Simulation summary

According to r2SCAN on HSE06 geometries, a N-on-O substitution next to a Li-on-Mg substitution in rock-salt MgO (charge 0, spin 1, about C2v symmetry, nucleus: N with 5 Mg at 2.19 to 2.25 Å and 1 Li at 2.28 Å, part of the defect and with the most spin) (remark: in a test radical the isotropic part was over 25% off the all-electron value) has an isotropic ¹⁴N hfcc of 33.5 MHz and a nitrogen-14 anisotropic hyperfine parameter (A∥ − a)/2 of -18.5 MHz.

According to r2SCAN on r2SCAN+rVV10 geometries, reacted SiCl4 (split into Cl3Si (on O) and Cl (on Zn)) on fluorinated wurtzite ZnO(10-10), with 11.9 F per nm² (coverage 0.75 per nm²) (remark: the surface is metastable, as it has a lower form; other products may be lower) has a change in the vacuum energy level from the adsorbate-free to the adsorbate-covered surface of -0.61 eV.

At the PBEsol on HSE06 geometries level, Se on a lattice site next to Bi on a lattice site in diamond cubic Si (Fd3̄m, no. 227) (charge 0, spin 1/2, about C3v symmetry, nucleus: Si with 4 Si at 2.34 to 2.36 Å, 5.79 Å from the atom with the most spin, mean of 3 alike) (remark: probably depends on the cell's size; the isotropic part lacks core polarization) shows an isotropic part of the ²⁹Si hyperfine tensor of -20.3 MHz and a ²⁹Si dipolar hyperfine coupling T (A∥ = a_iso + 2T) of -0.51 MHz.

According to PBEsol on HSE06 geometries, a Nb-on-Zr substitution next to a Ga-on-Zr substitution in baddeleyite (ZrO₂) (charge -1, spin 1/2, about C1 symmetry, nucleus: Nb with 7 O at 1.99 to 2.28 Å, part of the defect and with the most spin) has an integrated spin magnetization in the atom's Voronoi volume of 0.649 electrons.

According to ωB97M-V/SMD//B3LYP-D4, the aqueous cleavage of the Zr-O bond of ZrF3-OZr(OH)3 (a cluster model of ZrO2) by HF with H3O⁺ (3 further explicit waters, etchant at 1 mol/L, its parts already together, a path on which the metal first binds the new group) (remark: this method missed its lab check; the metal has fewer neighbors than in many solids, so may react far more easily than its film; the metal may hold too few waters; ωB97M-V's barriers on metals are below measured ones; forms with a further bridge, which can be much lower, were left out) has a ΔG‡ component at 25 °C from the electronic energy in vacuum of 103.1 kJ mol⁻¹, an implicit solvation term in ΔG‡ (25 °C) of -60.7 kJ mol⁻¹, a zero-point vibrational energy (ZPVE) contribution to the Gibbs energy of activation at 25 °C of -3.1 kJ mol⁻¹, a thermal enthalpy contribution to the Gibbs free energy of activation at 25 °C of -0.2 kJ mol⁻¹ and a −TΔS‡ at 25 °C of 1.6 kJ mol⁻¹.

According to HSE06, an O vacancy next to a N-on-O substitution in cubic Sc₂O₃ (Ia3̄, no. 206) (global-minimum configuration found for each charge state) (remark: not checked against measurements) has a relaxation volume in charge state 0 of 2.7 Å^3.

According to PBEsol on r2SCAN geometries, solute Co atoms in Mo₃Si (Pm3̄n, no. 223) (element-rich limits at μ_i = μ_i(pure element) or where a vacancy formation energy reaches zero, other compounds neglected) (remark: the same calculation in r2SCAN missed its lab check; this route is in doubt) has a Q (V_Mo mechanism, equilibrium, Mo-rich, from the most stable site) of 5.14 eV and an equilibrium E_a for Mo-vacancy-assisted diffusion from the ground-state site, Si-rich of 3.68 eV.

At the RPBE on rescaled r2SCAN geometries level, a free-standing 2.96 nm thick (110) film of Rh (Fm-3m) (22 atomic layers, 300 K, current along [001]) (remark: not checked against measurements; functionals differ widely on its moments) shows a conductance per unit width in the ballistic limit (Fermi energy shifted by -0.2 eV) of 48.1 G₀/nm, a conductance per unit width in the ballistic limit (Fermi energy shifted by -0.1 eV) of 52.4 G₀/nm, a conductance per unit width in the ballistic limit (Fermi energy shifted by +0.1 eV) of 62.5 G₀/nm and a conductance per unit width in the ballistic limit (Fermi energy shifted by +0.2 eV) of 69.6 G₀/nm.

At the r2SCAN level, fcc Au Σ11 (113)[11̄0] symmetric tilt grain boundary containing N solute (solute concentration at the boundary of 1 atom/0.71 nm²) (remark: not checked against measurements) shows a free-surface segregation energy, ΔE_seg^FS, relative to interstitial solute in bulk Au, for the lowest-energy site on either fracture surface (negative = segregation favored) of -1.13 eV.

According to r2SCAN+rVV10, a C atom (in C2H6N; bonded to 3 H and N) of reacted SiMe2(NMe2)2 (split into C4H10NSi (on Ti), 2 × H (on Ti) and C2H6N (on Ti)) on clean Ti(0001) (surface coverage 0.84 nm⁻²) (remark: other products may be lower) has a shortest C-H bond distance of 1.09 angstrom, a length of the longest carbon–hydrogen bond of 1.10 angstrom, a d_C-N of 1.47 angstrom and a Δz above the uppermost heavy atom of the adsorbate-free surface of 2.9 angstrom.

According to rev-vdW-DF2, the reaction MoH2(EtCp)2* → MoH2(EtCp)* + (EtCp)* on Mo(110) precovered with 9.1 O per nm² (1.75 nm² cell) (remark: this method missed its lab check on clean surfaces' barriers; an adsorbate's ring lies on the surface, and has nearly left its metal) has a transition-state energy relative to the adsorbed reactant of 0.21 eV.

According to PBEsol on HSE06 geometries, an O vacancy (charge 0; 5.7 Å into the amorphous SiO2 from the interface; nearest its centre are Si at 1.2 Å, Si at 1.4 Å and O at 2.2 Å) in a stack of model 2 of an amorphous SiO₂ film on amorphous InGaZnO₄ (remark: atoms' shifts narrowly missed their lab check; one small model of the interface) has an initial-state contribution to the defect-induced O 1s binding-energy shift of an atom 3.7 Å from the defect's center of -0.08 eV, an initial-state contribution to the defect-induced Si 2p binding-energy shift of an atom 3.7 Å from the defect's center of -0.07 eV, an initial-state contribution to the defect-induced O 1s binding-energy shift of an atom 3.9 Å from the defect's center of 0.02 eV and an initial-state contribution to the defect-induced Si 2p binding-energy shift of an atom 3.9 Å from the defect's center of -0.02 eV.

According to PBEsol, Al₃Sc (Pm3̄m, no. 221) (L12 structure, tension along [100] at a constant pressure of 4 GPa, other stresses relaxed, stress and strain taken relative to the hydrostatic state) (remark: past the first instability in r2SCAN) has a true stress at 15% elongation of 17.7 GPa, a true stress at 17.5% elongation of 18.6 GPa, a true stress at 20% elongation of 19.8 GPa, a true stress at 22.5% elongation of 20.8 GPa, a true stress at 25% elongation of 21.5 GPa and a true stress at 27.5% elongation of 21.9 GPa.

According to rev-vdW-DF2//r2SCAN+rVV10, the reaction Ga(OCH3)2* + F* + Si(CH3)3(OCH3)(g) → Ga(OCH3)3* + SiF(CH3)3(g) at a top Ga atom (originally bonded to 6 F) on hexacoordinate site on the (011̄2) face of GaF₃ (2.01 nm² supercell) (remark: not checked against measurements; a state may be metastable) has a reaction energy for uptake of the ligand of -0.16 eV.

According to LAK on r2SCAN geometries, an O atom (bonded to 3 Ga; 2.58 Å from the defect) at an O vacancy holding one H (charge +1; as H on metal; the missing O was bonded to 1 In and 3 Ga; nearest metals Ga at 1.9 Å, Ga at 2.1 Å, Ga at 2.5 Å, In at 2.5 Å and Ga at 3.2 Å) in amorphous mixed oxide of indium, gallium and zinc in the atomic proportions 1:4:1 (remark: such values missed their lab check; a learned potential made the glass) has a ¹⁷O quadrupolar coupling constant C_Q of 4.99 MHz.

According to HSE06-D3(BJ)//r2SCAN+rVV10, the reaction Ga(CH3)3(g) + NH2* → NH(Ga(CH3)2)* + CH4(g) (exchange with a surface group; the two bonds swap partners) at a surface In atom on otherwise clean (101̄0)-oriented InN surface (neighbouring N capped by H, 1.61 nm² simulation cell) (remark: not checked against measurements; the surface rearranged as it relaxed) has a reactant adsorption energy (negative if bound) of -2.11 eV, an E(separated products) − E(separated reactants) of -1.25 eV, a ΔE_rxn from the separated reactants to the adsorbed products, prior to desorption of -1.37 eV and an energy required to desorb the gaseous product of 0.12 eV.